Simulation summary

## BeCd5K12Te11 (P1)
r2SCAN+rVV10 results
bulk modulus: 16 GPa

## IrZr2 (I4/mcm)
r²SCAN results
density: 10.19 g/cm³
energy above competing phases: 33 meV/atom
cohesive energy: 6.90 eV/atom
states at Fermi level: 0.97 per eV per atom

## Mg2P3Br (C2/c)
r²SCAN results
density: 2.69 g/cm³
energy above competing phases: 76 meV/atom
cohesive energy: 3.25 eV/atom

## CoVO4 (Cc)
r2SCAN+U results
formation energy: -1.78 eV/atom

## B2O3 (R-3)
optB86b-vdW results
formation energy: -2.43 eV/atom
measured: B2O3 (phase not stated): formation enthalpy = -302 kcal/mol (298 K, crystalline)

## Hg2H3F3O2 (P21)
r²SCAN results
electronic permittivity by r2SCAN: 3.15

## PrC16Br2 (Imma)
r2SCAN+rVV10 results
bulk modulus: 85 GPa

## In4Ga3O13As (R-3)
r2SCAN+rVV10 results
magnetic moment: 0.00 μB/atom